First-principles data

rhombohedral CdCN2 in No. 166, uniaxial ε_[11-20] = +1.5%, ε⊥ = 0
functional: BLYP
total energy per atom referenced to zero strain: 0.925 meV atom⁻¹
σ_uniaxial (tensile > 0): 1.451 GPa